Simulation summary

crystal, symmetry, system, functional, remark, result
antiperovskite Sr3SnO, Pm-3m, -0.8% uniaxial strain along [001], DFT-r2SCAN, -, lowest optical phonon at the zone centre (negative if imaginary) 84.31 cm⁻¹
PtPdSe4, "P2_1/c, #14", +1.5% biaxial strain in the (001) plane, rVV10, without LO-TO splitting, top optical phonon 230 cm⁻¹
Mn4Pd, "I4/mmm, #139", -, PET-OMat-S (machine-learned potential), not the ground state, shear modulus (Hill average) 90.14 GPa; Young's modulus (Hill average) 172.6 GPa; Poisson's ratio (Hill average) -0.042; longitudinal speed of sound in a polycrystal 4.371 km/s; transverse speed of sound in a polycrystal 3.153 km/s; elastic Debye temperature 443.9 K
ordered Cs0.5K0.5Br, "R-3m, #166", -, DFT-PBEsol, -, bulk modulus 14 GPa
CaAuNiGe2, "I-4m2, #119", -, PET-OMat-S (machine-learned potential), -, energy of formation -0.4 eV per atom
Ti3Zn2Si, "P4/mmm, #123", -, DFT-PBEsol, -, energy of formation -0.4 eV per atom
In2SeBr4, "I4/mmm, #139", -, SCAN+rVV10, -, energy of formation -0.6 eV per atom
AgCd2InS4, "I-42m, #121", -3% biaxial strain in the (001) plane, DFT-PBEsol, without LO-TO splitting, top optical phonon 315 cm⁻¹
HfTi2Pt4Bi4, I-42m, -, DFT (LDA), doubtful: it includes the strain energy of another functional's geometry, energy of formation -0.5 eV per atom
Pb2Sn2HgTe5, Cm, -, PET-MAD-S 1.6 (machine-learned potential), -, volume 34 Å³ per atom
Sc3CuIn2, "P4/mmm, #123", -, DFT-r2SCAN, -, density of states within about 0.4 eV of the Fermi level 0.631 states/eV per atom; spin polarisation near the Fermi level 8.15 %; highest zone-centre vibration of the computed cell 245.6 cm⁻¹; largest spin moment on one atom 0.392 μB
In5P2AsNSb, Cm, -, DFT-HSE06, doubtful: it includes the strain energy of another functional's geometry, energy of mixing from In5P2As2Sb and In5P2N2Sb in the Cm structure 16.47 meV/atom
Ti3PtZn2, "P-3m1, #164", -, DFT-HSE06, -, energy of formation -0.4 eV per atom
wurtzite CdTe, "P6_3mc, #186", "+1% uniaxial strain along [0001], other dimensions held", optB88-vdW, -, lowest optical phonon at the zone centre (negative if imaginary) 28.90 cm⁻¹
LaSnO, "P4/nmm, #129", -, r2SCAN+rVV10, -, volume 23 Å³ per atom
Ta2CN, "Amm2, #38", -, DFT-PBEsol, -, electron-phonon coupling constant λ 0.511; electrons' mean free path at 300 K 5.359 nm